Computed values

LaCu5P3 in No. 63 by r2SCAN meta-GGA -> V_zz(La) 4.60 ×10²¹ V/m², lanthanum electric field gradient (EFG) asymmetry parameter 0.32, magnitude of C_Q(La) 22.9 MHz, frequency of the uppermost La NQR line 4.85 MHz
Tb3Ru2Ge3 in No. 63 by r2SCAN meta-GGA -> V_zz(Ru) -5.72 ×10²¹ V/m², ruthenium electric field gradient (EFG) asymmetry parameter 0.49, magnitude of C_Q(Ru) 63.6 MHz, frequency of the uppermost Ru NQR line 18.3 MHz
HfAu4Zn5 in P4/mmm by r2SCAN meta-GGA -> V_zz(Hf) 11.4 ×10²¹ V/m², hafnium electric field gradient (EFG) asymmetry parameter 0.00, magnitude of C_Q(Hf) 930 MHz, frequency of the uppermost Hf NQR line 199 MHz
Ti6NbZn in No. 123 by r2SCAN meta-GGA -> V_zz(Nb) 0.90 ×10²¹ V/m², niobium electric field gradient (EFG) asymmetry parameter 0.00, magnitude of C_Q(Nb) 6.93 MHz, frequency of the uppermost Nb NQR line 1.15 MHz, V_zz(Zn) 1.75 ×10²¹ V/m², zinc electric field gradient (EFG) asymmetry parameter 0.00